{"compound": "trigonal SnTlRbCl₆", "space_group": "P-31c", "method": "r²SCAN+rVV10", "avg. Bader charge (Rb) [e]": 0.89, "avg. Bader charge (Tl) [e]": 0.80, "avg. Bader charge (Sn) [e]": 2.14, "avg. Bader charge (Cl) [e]": -0.64}
{"compound": "orthorhombic Ni₄MnLa", "space_group": "Cmmm", "method": "DFT-r2SCAN", "avg. Bader charge (La) [e]": 1.40, "avg. Bader charge (Mn) [e]": 0.41, "avg. Bader charge (Ni) [e]": -0.45}
{"compound": "CeNiC2", "space_group": "Amm2", "method": "DFT-r2SCAN", "avg. Bader charge (Ce) [e]": 1.67, "avg. Bader charge (Ni) [e]": 0.14, "avg. Bader charge (C) [e]": -0.91}
{"compound": "V4CrNi", "space_group": "P4/mmm", "method": "DFT-r2SCAN", "avg. Bader charge (V) [e]": 0.39, "avg. Bader charge (Cr) [e]": -0.46, "avg. Bader charge (Ni) [e]": -1.08}
{"compound": "monoclinic C₈H₆N₄O₈", "space_group": "P2₁/c", "method": "r²SCAN+rVV10", "avg. Bader charge (C) [e]": 0.38, "avg. Bader charge (H) [e]": 0.13, "avg. Bader charge (O) [e]": -0.57, "avg. Bader charge (N) [e]": 0.17}
{"compound": "monoclinic TlIF₄", "space_group": "C2/c", "method": "DFT-r2SCAN", "avg. Bader charge (Tl) [e]": 0.93, "avg. Bader charge (I) [e]": 1.89, "avg. Bader charge (F) [e]": -0.71}
{"compound": "Ag2CdSnSe2S2", "space_group": "C2", "method": "r²SCAN+rVV10", "avg. Bader charge (Ag) [e]": 0.38, "avg. Bader charge (Cd) [e]": 0.88, "avg. Bader charge (Sn) [e]": 1.43, "avg. Bader charge (Se) [e]": -0.69, "avg. Bader charge (S) [e]": -0.84}
{"compound": "monoclinic TaTi₄Bi₇O₂₁", "space_group": "C2", "method": "DFT-r2SCAN", "avg. Bader charge (Bi) [e]": 2.00, "avg. Bader charge (Ti) [e]": 2.32, "avg. Bader charge (Ta) [e]": 2.98, "avg. Bader charge (O) [e]": -1.25}